Simulation summary

- (001) Y₂Pt₆Al surface (C2/m), 18.0 Å thin film: PET-MAD-S 1.6 (machine-learned potential) surface energy σ 1.0 J/m²
- Mg₂GeSe₄ (I4̄2m), neutral v(Mg), calculated in a cell of 35 atoms: mBJ M_tot per cell 2 μB, maximum site-projected spin moment 0.304 μB
- Sr2Ag2NiO2Se2 (I4/mmm), (100) surface, 5.9 Å film: HSE06 hybrid DFT (remark: doubtful) computed band gap 0.4 eV
- In3Sn (Pm-3m): DFT (PBEsol) (remark: doubtful) DOS near EF (about ±0.4 eV) 0.530 states/eV per atom
- Mg3YSc3 (P63/m): PET-OMAD-S (machine-learned potential) frequency of the lowest Γ-point optical mode (negative values denote imaginary frequencies) 75.10 cm⁻¹
- MoFe4 (I4/m), (110) surface, 18.0 Å film: DFT (PBEsol) workfunction 4.2 eV
- Ga₂Al₃Sb₂P₃ (Cm): PBEsol+D3(BJ) (remark: doubtful: it includes the strain energy of another functional's geometry) mixing energy relative to Ga₂Al₃Sb₅ and Ga₂Al₃P₅ in the Cm structure 22.14 meV per atom
- Ba₂VSeS₃ (P2₁): PET-OMat-S (machine-learned potential) formation energy from the elements -1.6 eV atom⁻¹
- Mo2AlN (P63/mmc), neutral N vacancy, 32-atom cell: r2SCAN meta-GGA mean outward relaxation of the nearest neighbours around the defect -0.112 angstrom, largest displacement of a host atom 0.119 angstrom
- Mo₈P₅ (Pm), Sb(P) (site 3 of 5), 1-in-10 replacement: GAM DOS near EF (about ±0.4 eV) 0.638 states/eV per atom
- Mg₃In₂Sn₃ (P1̄), Al(In), 1-in-8 replacement: DFT (PBEsol) lattice parameter along the a axis 4.239 angstrom, cell length b 4.537 angstrom, cell parameter along the c axis 10.25 angstrom, average nearest-neighbor distance at the 12-coordinate dopant site 3.188 angstrom, relative variation of the volume per atom -1.177 %
- YZr₃Al₈ (P3m1): rev-vdW-DF2 (remark: doubtful: it includes the strain energy of another functional's geometry) formation energy from the elements -0.5 eV atom⁻¹
- (100) NiSn₄ surface (P4/nbm), 9.4 Å thin film: r2SCAN meta-GGA workfunction 4.4 eV
- MgRh₂ (Fd3̄m), Ir(Rh), 1-in-16 replacement: DFT (PBEsol) substitution energy 0.1 eV
- Nb₃WS₈ (Cm), Sc(Nb) (site 3 of 3), 1-in-12 replacement: r²SCAN+rVV10 (remark: doubtful: the cell isn't fully relaxed) DOS near EF (about ±0.4 eV) 0.456 states/eV per atom
- CdZnSe2 (I-42d), neutral Zn-on-Cd antisite, 32-atom cell, from the pure elements: HSE06 hybrid DFT formation energy -0.1 eV